First-principles data

When CoRuIr6 in P4/mmm is calculated with r2SCAN, the calculated band gap with SOC is 0.00 eV.